DFT results

At the hybrid DFT (HSE06) level, NdVO<sub>3</sub> (Pnma, #62) (remark: 4f levels left out) shows a computed energy band gap of 2.79 eV.